DFT results

| compound | space group | case | functional | calculated band gap [eV] |
|---|---|---|---|---|
| LiBa2AgAs2 | P-6m2 | - | DFT (LDA) | 0.4 |
| SrMg₂Ti₂O₇ | Imm2, orthorhombic | at 12 GPa | DD-r2SCANH+SOC | 4.2 |
| Mg₂Cd₂SeS₃ | Pmm2, orthorhombic | - | hybrid DFT (HSE06) | 1.7 |
| Ag₂CdSnS₂Se₂ | Fmm2, orthorhombic | - | hybrid DFT (HSE06) | 0.9 |
| InGa₃AlSb₅ | R3m, rhombohedral | +1% biaxial strain in the (0001) plane | GAM | 0.0 |
| RbYRuH₆ | F4̄3m, cubic | on the lattice of KYRuH6 | N12 | 2.1 |
| ordered Ta₁.₅Nb₀.₅Au₃ | Amm2, orthorhombic | - | DFT (PBEsol) | 0.0 |
| GeSi₁₀C | P3m1, trigonal | -3% biaxial strain in the (0001) plane | LAK | 0.0 |
| SrIr₂Zn | R3̄m, rhombohedral | - | HSE03+SOC | 0.0 |
| PdAg₂Br₆ | P3̄1m, trigonal | - | DFT (PBEsol) | 0.0 |
| ZrCuSi₂ | P4/nmm, tetragonal | - | hybrid DFT (HSE06) | 0.0 |
| ordered MgS₀.₅Se₀.₅ | I4̄2d, tetragonal | - | hybrid DFT (HSE06) | 4.0 |
| NaNCO | R3m, rhombohedral | at 7.5 GPa | HSE06@PBE | 6.2 |
| VFeSb | F4̄3m, cubic | - | DFT (r2SCAN) | 0.6 |
| SrPt₃In₂ | P6/mmm, hexagonal | on the lattice of SrPt3Al2 | hybrid DFT (HSE06) | 0.0 |
| Ba₂CaF₆ | Immm, orthorhombic | on the lattice of Ba2PbF6 | PBE0 | 9.1 |